Simulation summary

* ScGe2SbS5 [P3m1]: HSE06 calculated band gap 1.08 eV
* Ta3VO10 [Pm], at a pressure of 8 GPa: HSE06 calculated band gap 1.88 eV